Calculated properties

crystal  symmetry  theory  bulk modulus [GPa]
Ge4 Pd3 Pt1 Ti4  P-43m, No. 215  DFT (PBEsol)  153
SrMgO4  C2  PET-MAD-S 1.6 (machine-learned potential)  95
RuCo2Ga  Fm-3m  HISS  141
Cd2 S1 Se1 Te1 Zn1  Cc, No. 9  PET-MAD-S 1.6 (machine-learned potential)  51
Ba2 Cu1 Mg1  R3m, No. 160  MACE-MPA-0 (machine-learned potential)  10
As1 Pd2 Si1 Sr1  I4mm, No. 107  HSE12  102
Ag2 Ge1 S2 Te2 Zn1  Fmm2, No. 42  PET-OMAD-S (machine-learned potential)  55
CoAl2  P4/mmm  HSE06 hybrid DFT  138
Co1 P1 Rh1  P4/nmm, No. 129  PET-OMat-S (machine-learned potential)  224
Ir1 Ni4  I4/m, No. 87  DFT (PBEsol)  252
Ag2 Fe1 S4 Si1  Fmm2, No. 42  MACE-MPA-0 (machine-learned potential)  60
Al2 As3 In2 Sb1  R3m, No. 160  PET-OMat-S (machine-learned potential)  51